{"formula": "KAgZn3O4", "sg": "Cm", "case": "(010) biaxial strain, ε = +2.4%", "xc": "WC", "calculated bandgap [eV]": 0.2}
{"formula": "BaSr3Ni4Si4", "sg": "I4mm", "xc": "vdW-DF-cx", "calculated bandgap [eV]": 0.0}
{"formula": "Cs2K3NaH4F2", "sg": "C2", "xc": "M06-2X", "calculated bandgap [eV]": 5.9}
{"formula": "SrPdAuSi2", "sg": "I-4m2", "xc": "rev-vdW-DF2", "calculated bandgap [eV]": 0.0}
{"formula": "SnSiO4", "sg": "Cmmm", "case": "+1% uniaxial deformation along [001]", "xc": "RS-DDH", "calculated bandgap [eV]": 4.7}
{"formula": "Zn2STe", "sg": "P3m1", "xc": "hybrid DFT (HSE06)", "calculated bandgap [eV]": 1.2, "experimental value": "ZnS0.5Te0.5 (alloy): band gap 2.36 eV"}
{"formula": "Rb3TlCl4", "sg": "I4/mmm", "xc": "DSH+SOC", "calculated bandgap [eV]": 5.8}
{"formula": "CsScTe2", "sg": "P63/mmc", "xc": "HSEsol", "calculated bandgap [eV]": 1.5}
{"formula": "Ni5SiAs", "sg": "P4/mmm", "case": "+1% uniaxial strain along [001]", "xc": "SCAN+rVV10", "calculated bandgap [eV]": 0.0}
{"formula": "VPdS2", "sg": "P-6m2", "xc": "AM05", "calculated bandgap [eV]": 0.0}
{"formula": "NbW", "sg": "Fd-3m", "xc": "HSEsol", "calculated bandgap [eV]": 0.0}
{"formula": "BaGeF6", "sg": "R-3m", "xc": "r2SCANh", "calculated bandgap [eV]": 8.1}
{"formula": "ZrS2", "sg": "R-3m", "case": "(0001) biaxial strain, ε = +0.5%", "xc": "LDA (VWN)", "calculated bandgap [eV]": 0.8, "experimental value": "unstrained ZrS2 (P-3m1): band gap 1.7 eV"}
{"formula": "LaIrZn", "sg": "P-6m2", "xc": "HSEsol", "calculated bandgap [eV]": 0.0}
{"formula": "3R-InSe", "case": "-3% uniaxial deformation along [1-100]", "xc": "HSE06+D3", "calculated bandgap [eV]": 1.4, "experimental value": "unstrained InSe (γ, R3m): band gap 1.29 eV"}
{"formula": "RbPSe3", "sg": "Immm", "case": "cell parameters taken from RbPS3", "xc": "HSEsol", "calculated bandgap [eV]": 1.1}
{"formula": "chalcopyrite AgInTe2", "case": "1 GPa", "xc": "hybrid DFT (HSE06)", "calculated bandgap [eV]": 1.0, "experimental value": "AgInTe2 (I-42d) at ambient pressure: band gap 1.0 eV"}
{"formula": "TiNi2Al3", "sg": "P-3m1", "case": "on the lattice of CoNi2Al3", "xc": "HSE03", "calculated bandgap [eV]": 0.0}
{"formula": "CsAgPo", "sg": "P4/nmm", "case": "(001) biaxial strain, ε = +3%", "xc": "CAM-B3LYP+SOC", "calculated bandgap [eV]": 2.4}
{"formula": "zinc-blende CdSe", "sg": "F-43m", "case": "(111) biaxial strain, ε = +1.5%", "xc": "PBE0", "calculated bandgap [eV]": 1.8, "experimental value": "unstrained CdSe (zincblende, F-43m): band gap 1.7 eV (300 K)"}
{"formula": "BiAlO2S", "sg": "P4mm", "xc": "BEEF-vdW", "calculated bandgap [eV]": 2.4}
{"formula": "Zn3Hg2Te5", "sg": "R3m", "case": "cell parameters taken from Cd3Hg2Te5", "xc": "hybrid DFT (HSE06)", "calculated bandgap [eV]": 0.5}
{"formula": "W4RhAl5", "sg": "P4/m", "case": "cell parameters taken from Ru4RhAl5", "xc": "DFT (PBEsol)", "calculated bandgap [eV]": 0.0}
{"formula": "L12 PdCu3", "case": "1.5 GPa", "xc": "hybrid DFT (HSE06)", "calculated bandgap [eV]": 0.0, "experimental value": "PdCu3 (Fm-3m) at ambient pressure: band gap 0 eV (a metal, no gap)"}